When Pd₆PtGe₂ (space group R-3m) is calculated with DFT (r2SCAN), the mean imaginary part of the interband dielectric function from 800 to 2500 nm is 44.
When Y3RhGe3 (space group C2/m) is calculated with DFT (r2SCAN), the mean imaginary part of the interband dielectric function from 800 to 2500 nm is 28.
When Cr₄AlSi (space group P4/mmm) is calculated with DFT (r2SCAN), the mean imaginary part of the interband dielectric function from 800 to 2500 nm is 23.
When TaV₃Mn₄ (space group Pmmm) is calculated with DFT (r2SCAN), the mean imaginary part of the interband dielectric function from 800 to 2500 nm is 28.
We ran DFT (r2SCAN) on Pd5ZnAs (space group P4/mmm) and found that its mean imaginary part of the interband dielectric function from 800 to 2500 nm is 32.
When NbW2B4 (space group Immm) is calculated with DFT (r2SCAN), the mean imaginary part of the interband dielectric function from 800 to 2500 nm is 61.
We ran DFT (r2SCAN) on YMoN₂ (space group Pnma) and found that its mean imaginary part of the interband dielectric function from 800 to 2500 nm is 12.
We ran DFT (r2SCAN) on TaNi₃Pd₂ (space group Cmmm) and found that its mean imaginary part of the interband dielectric function from 800 to 2500 nm is 46.
We ran DFT (r2SCAN) on CrB-type yttrium monosilicide (space group Cmcm) and found that its mean imaginary part of the interband dielectric function from 800 to 2500 nm is 16.
We ran DFT (r2SCAN) on Ti₂MoAl₂ (space group C2/m) and found that its mean imaginary part of the interband dielectric function from 800 to 2500 nm is 50.
When CaRu₂Al₉ (space group P6/mmm) is calculated with DFT (r2SCAN), the mean imaginary part of the interband dielectric function from 800 to 2500 nm is 17.
When Nb₂Zn₃Ga₃ (space group Pmmm) is calculated with DFT (r2SCAN), the mean imaginary part of the interband dielectric function from 800 to 2500 nm is 15.
We ran DFT (r2SCAN) on Zr₃NiIr₂Ga₂Al (space group Amm2) and found that its mean imaginary part of the interband dielectric function from 800 to 2500 nm is 28.
When Sr₂Zn₂GeSi (space group P-6m2) is calculated with DFT (r2SCAN), the mean imaginary part of the interband dielectric function from 800 to 2500 nm is 7.8.
When HfNi₂Cu (space group Pmmn) is calculated with DFT (r2SCAN), the mean imaginary part of the interband dielectric function from 800 to 2500 nm is 31.
We ran DFT (r2SCAN) on CrHfN (space group P4/nmm) and found that its mean imaginary part of the interband dielectric function from 800 to 2500 nm is 23.
We ran DFT (r2SCAN) on LaNi₄Sn₆ (space group Fmm2) and found that its mean imaginary part of the interband dielectric function from 800 to 2500 nm is 44.
We ran DFT (r2SCAN) on molybdenum diarsenide (space group C2/m) and found that its mean imaginary part of the interband dielectric function from 800 to 2500 nm is 20.
We ran DFT (r2SCAN) on ZrZnIn (space group P63/mmc) and found that its mean imaginary part of the interband dielectric function from 800 to 2500 nm is 25.
We ran DFT (r2SCAN) on TiFeCo₂ (space group P4/mmm) and found that its mean imaginary part of the interband dielectric function from 800 to 2500 nm is 16.
When PdCu₃Au₃ (space group R-3) is calculated with DFT (r2SCAN), the mean imaginary part of the interband dielectric function from 800 to 2500 nm is 9.9.
We ran DFT (r2SCAN) on Ti2Rh2In (space group P4/mbm) and found that its mean imaginary part of the interband dielectric function from 800 to 2500 nm is 38.
We ran DFT (r2SCAN) on VNi₃Ga₂ (space group P4/mmm) and found that its mean imaginary part of the interband dielectric function from 800 to 2500 nm is 38.
We ran DFT (r2SCAN) on CaAg₄Au₈ (space group I4/mmm) and found that its mean imaginary part of the interband dielectric function from 800 to 2500 nm is 50.
We ran DFT (r2SCAN) on Pd₃Sb (space group Pmmn) and found that its mean imaginary part of the interband dielectric function from 800 to 2500 nm is 32.
We ran DFT (r2SCAN) on Hf₄TiIn₃ (space group P4/mmm) and found that its mean imaginary part of the interband dielectric function from 800 to 2500 nm is 31.
We ran DFT (r2SCAN) on BaLaCuSi₃ (space group Fmmm) and found that its mean imaginary part of the interband dielectric function from 800 to 2500 nm is 16.
When Hf₂TaAlB₈ (space group P6/mmm) is calculated with DFT (r2SCAN), the mean imaginary part of the interband dielectric function from 800 to 2500 nm is 29.
We ran DFT (r2SCAN) on Ti5NiZn4 (space group P4/mmm) and found that its mean imaginary part of the interband dielectric function from 800 to 2500 nm is 29.
We ran DFT (r2SCAN) on Cu₂Al₃ (space group P-3m1) and found that its mean imaginary part of the interband dielectric function from 800 to 2500 nm is 24.
When Au₁₀Zn₂Bi (space group Fmmm) is calculated with DFT (r2SCAN), the mean imaginary part of the interband dielectric function from 800 to 2500 nm is 51.
We ran DFT (r2SCAN) on Ca3Ga2Sn2 (space group C2/m) and found that its mean imaginary part of the interband dielectric function from 800 to 2500 nm is 13.